PBE0-D3(BJ) run on gaseous [Lu(NEt2)3]2 finished: minimum Lu-N distance from the central atom to a ligand = 2.121 Å, maximum Lu-N distance between the central atom and its ligands = 2.335 Å, q(Lu) of the central atom, IAO = 1.10 e, QTAIM charge on the central Lu = 2.07 e, internuclear distance between the central atoms = 3.389 Å